compound, space group, functional, maximum PM-phase persistent d-shell moment [μ_B], largest unscreened (instantaneous) d-shell local moment [μ_B]
monoclinic Pd1 Pt1 S6 Si2, Cm, PBEsol+DMFT, 0.019, 0.815